Calculated properties

Compound  Space group  Theory  Result
Sc3Ga4  I4/mmm  DFT-r2SCAN  electrons per atom (filled shells, Sc 3d) 1.9; band centre from the Fermi level (filled shells, Sc 3d) -1.75 eV; electrons per atom (filled shells, Ga 4s) 1.1; band centre from the Fermi level (filled shells, Ga 4s) -6.58 eV; electrons per atom (filled shells, Ga 4p) 2.4; band centre from the Fermi level (filled shells, Ga 4p) -2.78 eV
NaBi2SbO6  R3  DFT-r2SCAN  electrons per atom (filled shells, Bi 6s) 1.8; band centre from the valence band top (filled shells, Bi 6s) -8.32 eV; electrons per atom (filled shells, Bi 6p) 1.3; band centre from the valence band top (filled shells, Bi 6p) -3.43 eV; electrons per atom (filled shells, Sb 5s) 0.7; band centre from the valence band top (filled shells, Sb 5s) -7.71 eV
La2CF2  P-3m1  DFT-r2SCAN  electrons per atom (filled shells, F 2p) 5.5; band centre from the valence band top (filled shells, F 2p) -6.42 eV
Rb3RuO5  P3_121  DFT-r2SCAN  electrons per atom (filled shells, Rb 4p) 5.9; band centre from the valence band top (filled shells, Rb 4p) -10.36 eV; electrons per atom (filled shells, Ru 4d) 5.3; band centre from the valence band top (filled shells, Ru 4d) -5.99 eV; electrons per atom (filled shells, O 2p) 4.9; band centre from the valence band top (filled shells, O 2p) -2.94 eV
La2Zn6Si3  P-62m  DFT-r2SCAN  electrons per atom (filled shells, La 5d) 2.7; band centre from the Fermi level (filled shells, La 5d) -3.02 eV; electrons per atom (filled shells, La 4f) 0.2; band centre from the Fermi level (filled shells, La 4f) -2.16 eV; electrons per atom (filled shells, Zn 3d) 9.9; band centre from the Fermi level (filled shells, Zn 3d) -8.07 eV
Pd4Cu4Au  I4/mmm  DFT-r2SCAN  electrons per atom (filled shells, Pd 4d) 9.4; band centre from the Fermi level (filled shells, Pd 4d) -2.57 eV; electrons per atom (filled shells, Cu 3d) 9.8; band centre from the Fermi level (filled shells, Cu 3d) -2.35 eV; electrons per atom (filled shells, Au 5d) 9.7; band centre from the Fermi level (filled shells, Au 5d) -4.51 eV
SrAu3Al2  Pnma  DFT-r2SCAN  electrons per atom (filled shells, Au 5d) 9.7; band centre from the Fermi level (filled shells, Au 5d) -5.21 eV; electrons per atom (filled shells, Al 3p) 2.6; band centre from the Fermi level (filled shells, Al 3p) -3.69 eV
Rb3AgPb2F9  P-3m1  DFT-r2SCAN  electrons per atom (filled shells, Rb 4p) 6.0; band centre from the Fermi level (filled shells, Rb 4p) -10.42 eV; electrons per atom (filled shells, Ag 4d) 9.6; band centre from the Fermi level (filled shells, Ag 4d) -2.16 eV; electrons per atom (filled shells, Pb 6s) 1.7; band centre from the Fermi level (filled shells, Pb 6s) -5.57 eV
TiNbGe2Sb2  P4mm  DFT-r2SCAN  electrons per atom (filled shells, Ti 3d) 3.1; band centre from the Fermi level (filled shells, Ti 3d) -1.68 eV; electrons per atom (filled shells, Nb 4d) 4.5; band centre from the Fermi level (filled shells, Nb 4d) -2.47 eV; electrons per atom (filled shells, Ge 4s) 1.3; band centre from the Fermi level (filled shells, Ge 4s) -8.89 eV
Ca2LaGa6  P6/mmm  DFT-r2SCAN  electrons per atom (filled shells, Ga 4p) 2.5; band centre from the Fermi level (filled shells, Ga 4p) -2.38 eV
Gd3CBr5  P-1  r2SCAN+rVV10  electrons per atom (filled shells, Br 4p) 5.3; band centre from the valence band top (filled shells, Br 4p) -5.06 eV
C6H15CdN9O3  Cc  r2SCAN+rVV10  electrons per atom (filled shells, N 2p) 3.4; band centre from the valence band top (filled shells, N 2p) -3.92 eV; electrons per atom (filled shells, H 1s) 0.6; band centre from the valence band top (filled shells, H 1s) -5.50 eV
Ba2AgAu3Ga4  P-4m2  DFT-r2SCAN  electrons per atom (filled shells, Ba 5p) 6.0; band centre from the Fermi level (filled shells, Ba 5p) -13.52 eV; electrons per atom (filled shells, Ag 4d) 9.8; band centre from the Fermi level (filled shells, Ag 4d) -5.19 eV; electrons per atom (filled shells, Au 5d) 9.6; band centre from the Fermi level (filled shells, Au 5d) -4.90 eV
LaCoRh2Ga4  R-3m  DFT-r2SCAN  electrons per atom (filled shells, La 5d) 2.1; band centre from the Fermi level (filled shells, La 5d) -1.91 eV; electrons per atom (filled shells, La 4f) 0.1; band centre from the Fermi level (filled shells, La 4f) -1.46 eV; electrons per atom (filled shells, Co 3d) 7.9; band centre from the Fermi level (filled shells, Co 3d) -1.80 eV
CoInSn  F-43m  DFT-r2SCAN  electrons per atom (filled shells, Co 3d) 8.1; band centre from the Fermi level (filled shells, Co 3d) -1.38 eV; electrons per atom (filled shells, In 5s) 1.2; band centre from the Fermi level (filled shells, In 5s) -5.84 eV; electrons per atom (filled shells, In 5p) 2.0; band centre from the Fermi level (filled shells, In 5p) -3.83 eV
MgInGa2  Cmcm  DFT-r2SCAN  electrons per atom (filled shells, Ga 4p) 2.4; band centre from the Fermi level (filled shells, Ga 4p) -3.23 eV